DFT results

We ran r²SCAN+U on KMoO(PO4)Cl in P4/nmm and found that its formation enthalpy is -2.25 eV atom⁻¹.
When UZr<sub>2</sub>C<sub>3</sub> in Fddd is calculated with r²SCAN, the formation enthalpy is -0.77 eV atom⁻¹.
When RbKBa4SbAsO2 in Pmma is calculated with r²SCAN+rVV10, the formation enthalpy is -1.70 eV atom⁻¹.
When Mn<sub>2</sub>VAl in Fm-3m is calculated with r²SCAN, the formation enthalpy is -0.36 eV atom⁻¹.